Calculated properties

DFT-r2SCAN gives CoNiAgIr (Pmm2) (under uniaxial strain of +1% in the [010] direction) a longest distance from Ni to its first shell of neighbours of 3.031 Å and a mean transverse strain of -0.339 %.

DFT-r2SCAN gives Ni5Al (Cmmm) (under uniaxial strain of -4.5% in the [001] direction) a longest distance from Ni to its first shell of neighbours of 2.550 Å and a mean transverse strain of 1.864 %.

DFT-r2SCAN predicts that TiNi2 (Cmcm) (under uniaxial strain of -1% in the [010] direction) has a longest distance from Ni to its first shell of neighbours of 2.717 Å and a mean transverse strain of 0.361 %.

DFT-r2SCAN gives orthorhombic NiGe (Pnma) (-1% uniaxial strain along [001]) a longest distance from Ni to its first shell of neighbours of 2.809 Å and a mean transverse strain of 0.310 %.

DFT-r2SCAN predicts that V5Ni (P2/m) (+1% biaxial strain in the (001) plane) has a longest distance from Ni to its first shell of neighbours of 3.026 Å.

DFT-r2SCAN gives NiAu2CuSn2 (Immm) (+1.5% uniaxial strain along [001]) a longest distance from Ni to its first shell of neighbours of 2.868 Å and a mean transverse strain of -0.585 %.

DFT-r2SCAN gives BaCaNi (P21/m) (under uniaxial strain of +2% in the [100] direction) a longest distance from Ni to its first shell of neighbours of 2.413 Å and a mean transverse strain of -0.576 %.

DFT-r2SCAN predicts that Mg2NiN2 (C2/m) (+3% equibiaxial strain in (001)) has a longest distance from Ni to its first shell of neighbours of 1.911 Å and a strain normal to the (001) plane of -1.739 %.

DFT-r2SCAN predicts that Sc3NiCu2 (Cmmm) (external pressure of 8 GPa) has a longest distance from Ni to its first shell of neighbours of 2.717 Å and a change in volume of -6.596 %.

DFT-r2SCAN gives NiCuAg3 (Cm) (external pressure of 16 GPa) a longest distance from Ni to its first shell of neighbours of 2.715 Å and a change in volume of -9.144 %.

DFT-HSE06 gives NiWO4 (P2/c) (+1.5% biaxial strain in the (010) plane) (remark: not the ground state) a longest distance from Ni to its first shell of neighbours of 2.091 Å and a strain normal to the (010) plane of -1.326 %.

DFT-r2SCAN gives Co4Ni (Immm) (+1.2% equibiaxial strain in (100)) a longest distance from Ni to its first shell of neighbours of 2.504 Å and a strain normal to the (100) plane of -0.709 %.

DFT-r2SCAN gives V2Co3Ni (Cmmm) (external pressure of 10 GPa) a longest distance from Ni to its first shell of neighbours of 2.453 Å and a change in volume of -3.546 %.

DFT-r2SCAN gives MnP-type nickel monosilicide (under uniaxial strain of +0.75% in the [010] direction) a longest distance from Ni to its first shell of neighbours of 2.696 Å and a mean transverse strain of -0.308 %.

DFT-r2SCAN gives CoNi3Cu2Sn2 (Fmmm) (external pressure of 6 GPa) a longest distance from Ni to its first shell of neighbours of 2.666 Å and a change in volume of -3.162 %.

DFT-r2SCAN predicts that Mn2FeNi (Pmm2) has a longest distance from Ni to its first shell of neighbours of 2.503 Å.